gas-phase dissociative ionization e⁻ + InCl2(NHtBu) → InCl(NHtBu) + Cl⁺ + 2 e⁻
functional: PBE0-D3(BJ)//ωB97X-D3(BJ)
remark: not checked against measurements
thermodynamic threshold energy at 0 K: 16.75 eV

hexagonal LaHg3 [P63/mmc], r2SCAN structure
functional: r2SCAN
ballistic conductance per unit area across the (0001) plane: 0.487 ×10¹⁵ S/m²
ballistic conductance per unit area across the (10-10) plane: 0.489 ×10¹⁵ S/m²
ballistic conductance per unit area across the (11-20) plane: 0.498 ×10¹⁵ S/m²
ballistic conductance per unit area across the (10-11) plane: 0.485 ×10¹⁵ S/m²

W(110) with 0.9 Cl per nm² on its terrace, etch step *WOCl + *Cl → WOCl2(g) (the W is an adatom, and takes Cl from the terrace), 1.13 nm² cell
functional: RPBE//r²SCAN+rVV10
remark: not checked against measurements; the open-shell product is less sure
ΔE_rxn (to separated products): 4.42 eV
energy to desorb the gaseous product: 3.70 eV
energy to desorb the gaseous product from its lowest-energy adsorbed form found: 3.71 eV

the first transition state in the aqueous cleavage of the Si-O bond of Si(CH(CH3)2)(OH)2-OSiH3 (a cluster model of a low-k film or a silane's monolayer) by OH⁻, 3 further explicit waters, etchant at 1 mol/L, associative path; at this point: Si-O forms
functional: ωB97M-V/SMD//B3LYP-D4
WBI(Si–O_leaving): 0.63
central Si atomic charge (IAO): 1.77 e
charge of the departing O atom in the intrinsic atomic orbital basis: -1.03 e
WBI(Si–O, forming): 0.22

orthorhombic Sr3Al2Si2 [Immm], r2SCAN structure, axes a < b < c
functional: LAK + Boltzmann transport with a constant relaxation time
remark: the same calculation in r2SCAN missed its lab check on Hall coefficients for a constant mean free path; a component's sign depends on the scattering that is assumed; so anisotropic that a polycrystal's value can lie far from the mean; numerically unsure, as it hardly conducts in one direction
295 K ordinary Hall coeff. (low field, B along a, − for electrons, + for holes): 11.0 ×10⁻¹⁰ m³/C
initial slope dρ_H/dB of the ordinary Hall resistivity for B ∥ b at 295 K (negative if electron-like): 1.67 ×10⁻¹⁰ m³/C
ordinary weak-field Hall coefficient at 295 K with the field along the c axis (negative for electron-like carriers): 5.52 ×10⁻¹⁰ m³/C
direction-averaged ordinary low-field Hall coefficient RH at 295 K (negative for electrons): 6.06 ×10⁻¹⁰ m³/C

C2H4* → CH2CH* + H* on Rh(111) precovered with 6.0 CH3C/nm², 1.01 nm² cell
functional: RPBE//rev-vdW-DF2
remark: not checked against measurements
ΔE_rxn (species adsorbed separately): 0.06 eV

gaseous AlF3(py), name: trifluoro(pyridine)aluminium
functional: ωB97X-D3(BJ)
Hirshfeld charge q(Al): 0.57 e
Hirshfeld atomic charge of each F: -0.33 e
Hirshfeld charge on the pyridine ligand: 0.40 e

B-Ta2O5 [C2/c], Bi on Ta's site
functional: r²SCAN with HSE06 band edges
remark: spin-orbit coupling matters here, and is left out; the host's gap is unsure; the carriers probably lie mostly on the host's atoms
(0/-2) defect level above the top of the valence band: 2.34 eV
(0/-2) defect level below the bottom of the conduction band: 2.40 eV

amorphous Si3N4, surface groups: 4.3 NH2/nm² + 4.3 NH/nm², reaction C3H4F3S* → C3H3F3 + S* + H* at a full inhibitor layer of CF3C2H4SH (bound by CF3C2H4SH + NH2* → C3H4SF3* + NH3; 3.4 per nm²), 1.16 nm² cell
functional: r²SCAN+rVV10
remark: this method missed its lab check on layers' densities and losses; its edge-sharing tetrahedra may be unusually reactive; one patch of a glass that a learned potential made; the slab has a lower form
activation energy: 1.97 eV
ΔE_rxn to the adsorbed products: 1.08 eV
reaction energy with products at infinite separation: 1.60 eV
ΔE_des (gaseous product): 0.51 eV

clean Ru(0001) surface, reaction AlMe2(OiPr) → AlMe(OiPr)* + Me* (AlMe2(OiPr) = isopropoxodimethylaluminium) at a full inhibitor layer of bis(dimethylamino)dimethylsilane (bound by SiMe2(NMe2)2 → SiC6H17N2* + ½ H2; 1.9 per nm²), less one molecule per cell,, 1.57 nm² cell, gas at 10 Pa
functional: transition-state theory on optB88-vdW//r²SCAN+rVV10
remark: not checked against measurements; from a constrained structure, not a true saddle; with estimated vibrations
activation energy of the reaction from the adsorbed state, from the local Arrhenius slope at 250 °C: 0.19 eV
log k (base 10, k in s⁻¹) for the surface reaction from the adsorbed state at 250 °C: 11.2
log10(k_rev/s⁻¹) at 250 °C: 12.4
log10(r_fwd / s⁻¹) per site at 250 °C, reverse reaction neglected: 4.3

(01-12) twin boundary in corundum Al2O3
functional: PBEsol
remark: not checked against measurements
grain-boundary energy, γGB: 0.625 J/m^2

antiperovskite Y3AlC, r2SCAN structure
functional: HSE06
remark: its Fermi surface is small, so slight doping could change this greatly
Fermi velocity averaged over the Fermi surface: 3.38 ×10⁵ m/s

ScF3(100) at its sixfold site, reaction Sc(CH3)2* + F* → Sc vacancy + ScF(CH3)2(g) at a top Sc atom (originally bonded to 6 F), 1.62 nm² cell
functional: ωB97M-V//r²SCAN+rVV10
remark: not checked against measurements; includes a rearrangement of the surface; the vacancy's form may be peculiar to r2SCAN+rVV10
energy to desorb the etch product: 4.32 eV

amorphous Ga-Zn oxide (Ga:Zn = 1:1), O atom (bonded to 1 Ga and 3 Zn at 1.84 to 2.03 Å), defect-free, quenched sample 1
functional: LAK on r²SCAN geometries
remark: such values missed their lab check; a learned potential made the glass
C_Q (e²qQ/h) of ¹⁷O: 1.74 MHz

reaction of adsorbed Cp with adsorbed atomic O to form adsorbed cyclo[CCHCHCHCH] and adsorbed OH on Ir(111)
functional: RPBE//rev-vdW-DF2
reaction barrier referenced to the separately adsorbed reactants: 1.71 eV

surface obtained from bare a-HfO2 by exchanging 0.8 O per nm² for 2 Cl apiece, 1.20 nm² cell
functional: r²SCAN+rVV10
remark: from a provisional projection; one patch of a glass that a learned potential made
mean Cl-Hf ICOHP for added Cl bonded to 2 Hf: -3.34 eV
mean ICOBI per Cl–Hf bond, added Cl with 2 Hf neighbours: 0.49